DFT results

With rev-vdW-DF2, we obtain for the band of the Si-O stretch of O bonded to Ga and Si (mixed with the Ga-O stretch of O bonded to Ga and Si; one mode per cell) at the reacting site before the step O-H* + O-SiH3* → (O)2SiH2* + H2 (earlier: SiH3(NiPr2) binds at O-H and loses NiPr2 as HNiPr2) on amorphous InGaZnO4 with 6.9 OH per nm² (1.2 nm² cell) (remark: one small patch, and a learned potential made the glass) an average interatomic distance in the bonds that stretch of 1.639 angstrom.

With PBEsol, we obtain for the band of the Hf-O stretch of OH bonded to Hf (one mode per cell) at the reacting site before the step O-H* + TiCl4 → O-TiCl3* + HCl on hydroxylated monoclinic HfO₂(1̄11) with terminal and bridging OH densities of 2.3 and 2.3 nm⁻² respectively (1.3 nm² cell) an average interatomic distance in the bonds that stretch of 2.049 angstrom.

With rev-vdW-DF2, we obtain for the band of the C-H stretch of CH2 bonded to C and N (the 2nd highest in wavenumber of 4 such; 3 modes per cell) at the reacting site after the step Si-H* + Hf(NEt2)4 → Si-Hf(NEt2)3* + HNEt2 on H-passivated Si(100)-2×1 surface made up of H–Si–Si–H dimers (1.2 nm² cell) (remark: the product may have lower forms) an average interatomic distance in the bonds that stretch of 1.111 angstrom.

With rev-vdW-DF2, we obtain for the band of the Si-O stretch of OH bonded to Si (mixed with the bend of OH bonded to Si; motion of the slab's own bonds; the higher in wavenumber of 2 such; one mode per cell) at the reacting site after the step O-HfCl2(OH)* + H2O → O-HfCl(OH)2* + HCl (earlier: HfCl4 binds at O-H and loses Cl as HCl, then H2O replaces the grafted group's Cl with OH, releasing HCl) on α-cristobalite SiO₂(101) surface with 4.9 single silanol groups per nm² (1.6 nm² cell) (remark: the product may have lower forms) an average interatomic distance in the bonds that stretch of 1.628 angstrom.

With PBEsol, we obtain for the band of the C-H stretch of CH2 bonded to C and N (the higher in wavenumber of 2 such; one mode per cell) at the reacting site before the step N-Hf(NH2)(NEtMe)2* + NH3 → N-Hf(NH2)2(NEtMe)* + HNEtMe (earlier: Hf(NEtMe)4 binds at N-H and loses NEtMe as HNEtMe, then NH3 replaces the grafted group's NEtMe with NH2, releasing HNEtMe) on β-Si₃N₄(0001) surface terminated with 6.0 NH₂ and 6.0 NH per nm² (1.5 nm² cell) an average interatomic distance in the bonds that stretch of 1.107 angstrom.

With PBEsol, we obtain for the band of the Al-F stretch of F bonded to Al and Mo (the lower in wavenumber of 2 such; 3 modes per cell) at the reacting site after the step MoF6 → MoF5* + F* on clean (111) surface of aluminum (1.1 nm² cell) (remark: the product may have lower forms) an average interatomic distance in the bonds that stretch of 1.828 angstrom.

With PBEsol, we obtain for the band of the C-H stretch of CH bonded to two C and Ir (the higher in wavenumber of 2 such; 4 modes per cell) at the reacting site after the step RuCp2 → Ru(C5H5)* + C5H5* on clean (111) surface of iridium (1.0 nm² cell) (remark: the product may have lower forms) an average interatomic distance in the bonds that stretch of 1.095 angstrom.

With PBEsol, we obtain for the band of the antisymmetric C-H stretch of CH3 bonded to N (the lower in wavenumber of 2 such; one mode per cell) at the reacting site after the step SiMe3(NMe2) → SiMe3* + NMe2* on InP(110) (bare) (1.5 nm² cell) (remark: the product may have lower forms) an average interatomic distance in the bonds that stretch of 1.115 angstrom.

With PBEsol, we obtain for the band of the O-H stretch of hydrogen-bonded OH bonded to Hf and Si (one mode per cell) at the reacting site after the step O-H* + HfCl4 → O-HfCl3* + HCl on 4H-SiC(0001), with one OH on each top Si atom (1.0 nm² cell) (remark: an idealized termination; the product may have lower forms) an average interatomic distance in the bonds that stretch of 0.998 angstrom.

With rev-vdW-DF2, we obtain for the band of the C-O stretch of O bonded to C and Rh (one mode per cell) at the reacting site after the step CoCp(CO)2 → Co(C5H5)(CO)* + CO* on clean (111) surface of rhodium (1.0 nm² cell) (remark: the product may have lower forms) an average interatomic distance in the bonds that stretch of 1.244 angstrom.

Calculations on the band of the antisymmetric Hf-N stretch of NH2 bonded to Hf (mixed with the torsion of NH2 bonded to Al; wag of NH2 bonded to Al; one mode per cell) at the reacting site after the step N-H* + N-Hf(NH2)3* → (N)2Hf(NH2)2* + NH3 (earlier: HfCl4 binds at N-H and loses Cl as HCl, then NH3 replaces the grafted group's Cl with NH2, releasing HCl (three times)) on AlN(10-10), with one NH2 on each top Al and one H on each top N (0.9 nm² cell) with rev-vdW-DF2 (remark: the product may have lower forms) yield an average interatomic distance in the bonds that stretch of 2.076 angstrom.

Calculations on the band of the Ge-H stretch of GeH bonded to three Ge (one mode per cell) beside the reacting site before the step GeH4(g) → GeH3* + H* (at two bonded surface atoms (bare Ge and bare Ge)) on otherwise H-terminated Ge(110) (1.4 nm² cell) with PBEsol yield an average interatomic distance in the bonds that stretch of 1.558 angstrom.

With r²SCAN+rVV10, we obtain for the band of the antisymmetric C-H stretch of CH3 bonded to N (2 modes per cell) at the reacting site after the step NMe2* → MeN=CH2* + H* (earlier: NMe2 is adsorbed alone) on clean (0001) surface of ruthenium (1.0 nm² cell) (remark: the product may have lower forms) an average interatomic distance in the bonds that stretch of 1.097 angstrom and a longitudinal Cartesian force constant between the bonded atoms of 28.6 eV/Å².

With PBEsol, we obtain for the band of the Si-H stretch of SiH bonded to two Ge and Si (one mode per cell) at the reacting site before the step H* + H* → H2(g) (at neighbouring atoms of two dimers in one row (Si-H and Si-H)) on otherwise clean Si0.25Ge0.75(001)-2×1 (2.5 nm² cell) an average interatomic distance in the bonds that stretch of 1.506 angstrom.

Calculations on the band of the Zn-S stretch of SH bonded to Zn (one mode per cell) at the reacting site before the step S-H* + MoO2Cl2 → S-MoO2Cl* + HCl on zinc-blende ZnS(110), with one H2S for each top Zn, a third of them split into SH and H (1.2 nm² cell) with rev-vdW-DF2 yield an average interatomic distance in the bonds that stretch of 2.296 angstrom.

With PBEsol, we obtain for the band of the antisymmetric N-C stretch of CH3 bonded to N (one mode per cell) at the reacting site after the step SiMe3(NMe2) → SiMe3* + NMe2* on InAs(110) (bare) (1.6 nm² cell) (remark: the product may have lower forms) an average interatomic distance in the bonds that stretch of 1.439 angstrom.